Task: estimate the r²SCAN result for Sr2CaMg2 (space group P2_1/m).
Answer: distance between nearest magnesium atoms 3.04 Å, first-neighbor distance r(Ca–Mg) 3.31 Å and first-neighbor distance r(Sr–Mg) 3.50 Å